DFT results

Q: What does r²SCAN+rVV10 give for intermetallic BaSr2Ir (space group Cmcm)?
A: The elastic stiffness C11 is 54.8 GPa, the elastic stiffness C12 is 14.1 GPa, the elastic stiffness C13 is 17.9 GPa, the elastic stiffness C22 is 23.8 GPa, the elastic stiffness C23 is 9.4 GPa and the elastic stiffness C33 is 37.2 GPa.

Task: estimate the r²SCAN+U result for the silver nickel cobalt fluoride AgNi2CoF8 (space group Cmmm).
Answer: average volume of silver atoms by Bader partitioning 15.1 Å^3, average volume of nickel atoms by Bader partitioning 9.2 Å^3, average volume of cobalt atoms by Bader partitioning 8.6 Å^3 and average volume of fluorine atoms by Bader partitioning 12.9 Å^3

Q: What does DFT (r2SCAN) give for intermetallic Mg2NiGa (space group P63/mmc)?
A: The reflectivity (450 nm) is 48 %, the reflectivity (550 nm) is 58 %, the reflectivity (633 nm) is 65 % and the reflectivity (650 nm) is 65 %.

Task: estimate the DFT (r2SCAN) result for the bismuth copper oxide BiCu2O4 (space group I41/a).
Answer: separation of the two highest valence bands in the VBM spin channel 0.30 eV

Q: What does DFT (r2SCAN) give for the yttrium iron carbide Y2Fe17C2 (space group C2/m)?
A: The net spin moment is 2.00 μB/atom.

Task: estimate the DFT (r2SCAN) result for Zr5TiIr6 (space group C2/m).
Answer: ε′(633 nm) 9.5 and Im(ε) at 633 nm 23

Task: estimate the DFT (r2SCAN) result for the barium yttrium tungsten oxide Ba3Y2WO9 (space group Immm).
Answer: energy above the ground-state hull 13 meV per atom, energy of cohesion 6.45 eV atom⁻¹, mass density 6.54 g cm⁻³ and SOC-corrected formation energy -3.249 eV atom⁻¹

Q: What does DFT (r2SCAN) give for intermetallic Ta3Be2 (space group P4/mbm)?
A: The Ta 5d orbital occupancy per atom is 3.9 and the occupied Ta 5d band center relative to the Fermi level is -1.56 eV.